polar orthorhombic Hf0.5Zr0.5O2(001) thin film (space group Pca2_1) with silicon-terminated CoSi2(001) top and bottom electrodes shorted together, 8 cation planes thick, ordered alloy, fluorite-type CoSi2 strained to fit the film, abrupt single-domain model, polarization counted from cubic fluorite, with 1/2 H added for each outermost cation at its top interface, polarized toward the top interface / PBEsol on r2SCAN+rVV10 geometries (remark: not checked against measurements; the electrode is strained by up to 5.1%; includes any change in the interface's reconstruction) / energy change from the stoichiometric interface (relative to H2 at 0 K, uncorrected): 0.35 eV per H added